Formula & Symmetry & System & Theory & Volume per atom [Å³ per atom] \\
\hline
TiNbAl6 & C2/m & -1% biaxial strain in the (100) plane & DFT (LDA) & 15.0 \\